Simulation summary

We ran DFT-HSE06 on Sn on Ga's site next to Zn on Ga's site in InGaZnO4 (P2/m) (Ga and Zn ordered in rows, charge +1, spin 1/2, about C1 symmetry) and found that its net unpaired spin on all gallium atoms combined is -0.01 electrons, its net unpaired spin on all indium atoms combined is 0.00 electrons, its net unpaired spin on all oxygen atoms combined is 1.00 electrons, its net unpaired spin on all tin atoms combined is 0.00 electrons and its net unpaired spin on all zinc atoms combined is 0.01 electrons.
We ran DFT-HSE06 on Ga on Si's site next to interstitial Mn in diamond cubic Si (Fd-3m) (charge +1, spin 5/2, about C3v symmetry) and found that its net unpaired spin on all gallium atoms combined is 0.05 electrons, its net unpaired spin on all manganese atoms combined is 4.21 electrons and its net unpaired spin on all silicon atoms combined is 0.73 electrons.
We ran PBEsol on HSE06 geometries on a complex of a N vacancy and a Sc atom occupying a Ga lattice site in wurtzite gallium mononitride (P6_3mc) (Q = +2, S = 1/2, point group ~Cs) and found that its net unpaired spin on all gallium atoms combined is 0.46 electrons, its net unpaired spin on all nitrogen atoms combined is 0.35 electrons and its net unpaired spin on all scandium atoms combined is 0.18 electrons.
We ran PBEsol on HSE06 geometries on Ga on Mg's site next to interstitial H in MgO (Fm-3m) (charge -1, spin 1/2, about C3v symmetry) (remark: this charge is never the stable one) and found that its net unpaired spin on all gallium atoms combined is 0.34 electrons, its net unpaired spin on all hydrogen atoms combined is 0.11 electrons, its net unpaired spin on all magnesium atoms combined is 0.11 electrons and its net unpaired spin on all oxygen atoms combined is 0.44 electrons.
When a complex of a S atom occupying an O lattice site and a N atom occupying an O lattice site in monoclinic gallium sesquioxide (q = 0, S = 1/2, 3-fold and 3-fold coordinated O sites with mean Ga–O distances of 1.91 and 1.87 Å, approximate C1 symmetry) is calculated with r2SCAN on HSE06 geometries (remark: this charge is never the stable one), the net unpaired spin on all gallium atoms combined is -0.02 electrons, the net unpaired spin on all nitrogen atoms combined is 0.85 electrons, the net unpaired spin on all oxygen atoms combined is 0.14 electrons and the net unpaired spin on all sulfur atoms combined is 0.03 electrons.